Within DFT-PBEsol, a neutral hydrogen interstitial in K2RuMoO6 in P4/mmm (30 atoms per supercell) is found to have a density of electronic states g(E) within roughly 0.4 eV on either side of the Fermi level of 0.312 states/eV per atom.
Within DFT-PBEsol, a neutral carbon interstitial in TaVN2 in P-6m2 (36 atoms per supercell) (remark: doubtful: the average over energy may be far from the value at the Fermi level itself, and can even change the other way) is found to have a density of electronic states g(E) within roughly 0.4 eV on either side of the Fermi level of 0.191 states/eV per atom.
A neutral Fe vacancy in LaFe4P12 in Im-3 (34-atom cell) was studied in revPBE, where its density of electronic states g(E) within roughly 0.4 eV on either side of the Fermi level equals 0.224 states/eV per atom.
Within optB88-vdW, an antimony-for-tin substitution (site 1 of 2) in Sn2WMoS8 in Pmm2 (on 1 of 4 sublattice sites) is found to have a density of electronic states g(E) within roughly 0.4 eV on either side of the Fermi level of 0.350 states/eV per atom.
Within DFT-PBEsol, a nickel-for-iron substitution (14-fold site) in Fe8CN in Fm-3m (dopant: Ni, 12.5%) is found to have a density of electronic states g(E) within roughly 0.4 eV on either side of the Fermi level of 0.910 states/eV per atom, a spin polarisation in the vicinity of the Fermi level of -24.97 %, a total magnetization of the cell of 16.31 μB and a max. atomic spin moment ms of 2.942 μB.
Within DFT-PBE, Sb substituting for Ta in TaNbN2 in Pmm2 (under -1% of biaxial strain in the (010) plane ({11-20} on the underlying hexagonal axes), 25% Sb) is found to have a density of electronic states g(E) within roughly 0.4 eV on either side of the Fermi level of 0.128 states/eV per atom.
A neutral carbon interstitial in titanium(III) nitride (TiN) in P63/mmc (36 atoms per supercell) was studied in DFT-PBE, where its density of electronic states g(E) within roughly 0.4 eV on either side of the Fermi level equals 0.355 states/eV per atom.
Within PBE+D3(BJ), a neutral native molybdenum interstitial in TaMo3S6Se2 in Pm (24 atoms per supercell) (remark: doubtful: the cells may differ in a second way, such as a distortion that only some of them made, so their differences needn't come from the stated change) is found to have a density of electronic states g(E) within roughly 0.4 eV on either side of the Fermi level of 0.241 states/eV per atom.
Si6C5Ge in Cm was studied in DFT (r2SCAN), where its density of electronic states g(E) within roughly 0.4 eV on either side of the Fermi level equals 0.090 states/eV per atom.
Within DFT-PBE, a substitutional chromium atom in fcc cobalt metal (on 1 of 27 sublattice sites) (remark: doubtful) is found to have a density of electronic states g(E) within roughly 0.4 eV on either side of the Fermi level of 1.148 states/eV per atom, a spin polarisation in the vicinity of the Fermi level of -66.65 %, a total magnetization of the cell of 39.8 μB and a max. atomic spin moment ms of 2.158 μB.
Neutral magnesium on the tin site in Mg3Sn in Pm-3m (32 atoms per supercell) was studied in WC (remark: doubtful), where its density of electronic states g(E) within roughly 0.4 eV on either side of the Fermi level equals 0.423 states/eV per atom.
Zr2TiN3 in P-3m1 was studied in DFT-PBE, where its density of electronic states g(E) within roughly 0.4 eV on either side of the Fermi level equals 0.343 states/eV per atom.
Cr substituting for W in W2MoSi6 in Fmmm (1 in 6) was studied in DFT (r2SCAN), where its density of electronic states g(E) within roughly 0.4 eV on either side of the Fermi level equals 0.101 states/eV per atom.
Sn2PbSi2Ge5 in C2 was studied in WC, where its density of electronic states g(E) within roughly 0.4 eV on either side of the Fermi level equals 0.052 states/eV per atom.
Within DFT-PBE, TiVW2O10 in Pmm2 (remark: doubtful) is found to have a density of electronic states g(E) within roughly 0.4 eV on either side of the Fermi level of 0.214 states/eV per atom and a spin polarisation in the vicinity of the Fermi level of 52.75 %.
Ag2PdH4 in I4/mmm was studied in DFT-PBEsol, where its density of electronic states g(E) within roughly 0.4 eV on either side of the Fermi level equals 0.061 states/eV per atom and its maximum zone-centre phonon frequency ω_max of the modelled cell equals 1672 cm^-1.
Fe7Co in Im-3m was studied in DFT-PBE, where its density of electronic states g(E) within roughly 0.4 eV on either side of the Fermi level equals 0.744 states/eV per atom, its spin polarisation in the vicinity of the Fermi level equals 8.03 % and its max. atomic spin moment ms equals 2.524 μB.
A manganese-for-ruthenium substitution (site 3 of 5) in Ta6NbRu5Cu2 in Pm (on 1 of 10 sublattice sites) was studied in DFT-PBEsol, where its density of electronic states g(E) within roughly 0.4 eV on either side of the Fermi level equals 0.645 states/eV per atom.
SnSi2Ge3 in P3m1 was studied in DFT-PBEsol, where its density of electronic states g(E) within roughly 0.4 eV on either side of the Fermi level equals 0.093 states/eV per atom.
A neutral boron interstitial in NbVC in P3m1 (27 atoms per supercell) was studied in r²SCAN+rVV10, where its density of electronic states g(E) within roughly 0.4 eV on either side of the Fermi level equals 0.459 states/eV per atom.
An antimony-for-hafnium substitution (site 2 of 4) in Hf6CN5 in P2/m (dopant: Sb, 8.33%) was studied in vdW-DF2, where its density of electronic states g(E) within roughly 0.4 eV on either side of the Fermi level equals 0.268 states/eV per atom.
A nitrogen-for-oxygen substitution (4-fold site) in SrNbO3 in C2/m (on 1 of 18 sublattice sites) was studied in DFT-PBEsol, where its density of electronic states g(E) within roughly 0.4 eV on either side of the Fermi level equals 0.223 states/eV per atom.
Within DFT (LDA), ZrTa4C5 in C2/m is found to have a density of electronic states g(E) within roughly 0.4 eV on either side of the Fermi level of 0.297 states/eV per atom.
Within DFT-PBE, Ru in Fm-3m is found to have a density of electronic states g(E) within roughly 0.4 eV on either side of the Fermi level of 1.021 states/eV per atom.